DFT results

GAM gives Ga2Al4Sb3As3 (P3m1, #156) a formation energy of 0.15 eV/atom. HSE06+D3(BJ) gives CuS2C2O6F6 (P-1, #2) (-1.5% uniaxial strain along [010], other dimensions held) a net magnetic moment of 0.06 μB/atom. r2SCAN predicts that NaLi2Rh3S6 (R-3, #148) (+1.6% uniaxial strain along [0001]) has a volume of 16.7 Å³/atom. LDA predicts that Cu2BiScSe4 (Amm2, #38) (remark: doubtful: it includes the strain energy of another functional's geometry) has an energy relative to the I-42m order of -6.381 meV/atom. HSE06 predicts that NpAsS (P4/nmm, #129) has a density of states within about 0.2 eV of the Fermi level of 0.216 states/eV per atom, a spin polarisation near the Fermi level of 39.15 % and a largest spin moment on one atom of 3.515 μB. BEEF-vdW gives TiTaV2O6 (R3, #146) (remark: doubtful: it includes the strain energy of another functional's geometry) a formation energy of -2.46 eV/atom. PBEsol gives YGe3 (I4/mmm) a lowest optical phonon at the zone centre (negative if imaginary) of 42.89 cm⁻¹. PBEsol+U predicts that Cs2RbMnO4 (Imm2, #44) (spins parallel) has a largest spin moment on one atom of 1.919 μB. PET-OMat-S (machine-learned potential) predicts that InGa2Al2P5 (I-4m2, #119) has a shear modulus (Hill average) of 43.65 GPa, a Young's modulus (Hill average) of 109.6 GPa, an elastic constant C11 of 140.5 GPa, an elastic constant C12 of 28.70 GPa, an elastic constant C13 of 54.53 GPa and an elastic constant C33 of 115.2 GPa. mBEEF gives C6H22F4N2Sn (P-1, #2) a calculated band gap of 5.69 eV. optB88-vdW gives In8P3Sb5 (C222, #21) a density of states within about 0.4 eV of the Fermi level of 0.431 states/eV per atom. MVS predicts that carbon dioxide (Pnma, #62) has a hole mass (harmonic mean over directions) of 3.711 m_e.